Calculated properties

Formula; Space group; Case; Theory; Result
ordered Ta1.5Nb0.5W; P4/mmm, tetragonal; -; HSE03; mean atomic volume 17.2 Å³ per atom
Sc2GaN3; Immm, orthorhombic; lattice parameters set to Sc2AlN3 values; DFT-HSE06; calculated band-gap energy 1.93 eV
SrO2; Cmcm, orthorhombic; -; DFT-PBEsol; "lowest optical-branch frequency at the BZ center (negative for an imaginary mode) 100.6 cm^-1; ⟨ε_∞⟩ 2.865; n_∞ (orientational average) 1.693"
Mg2Zr3Cu; P4/mmm, tetragonal; -; DFT-PBEsol; mean atomic volume 19.9 Å³ per atom